Crystal & Symmetry & Method & Mean plasma frequency [eV] \\
\hline
BaIr$_2$B$_2$ & I4/mmm & r2SCAN, from the Fermi surface & 3.23 \\